DFT results

The V_Te defect in Li8N2Te (I4_1md) was studied in r²SCAN with HSE06 band edges, where its (+1/+2) CTL above the VBM equals 0.95 eV, its (+1/+2) CTL below the CBM equals 2.44 eV, its (0/+1) CTL above the VBM equals 1.62 eV, its (0/+1) CTL below the CBM equals 1.76 eV, its (-1/0) CTL above the VBM equals 2.70 eV and its (-1/0) CTL below the CBM equals 0.69 eV.

Within DD-RSH-CAM, Si on Ga's site in Y3Ga5O12 (Ia-3d) (site 24d at 0.38 0 0.25) is found to have a (0/+1) CTL above the VBM of 6.77 eV and a (0/+1) CTL below the CBM of 0.03 eV.